First-principles data

According to DFT-r2SCAN, a neutral In interstitial in Ba3In4Ge2 (C2/m) (27-atom cell) has an electronic density of states near the Fermi level (within about 0.4 eV) of 0.385 states/eV per atom.
According to WC, a (0001)-oriented slab of Mn<sub>2</sub>Ga<sub>2</sub>Si (roughly 10 angstroms thick, using the ordered phase's crystallographic axes) has an electronic density of states near the Fermi level (within about 0.2 eV) of 0.567 states/eV per atom, a spin polarisation near the Fermi level of 8.39 % and a maximum site-projected spin moment of 2.665 μB.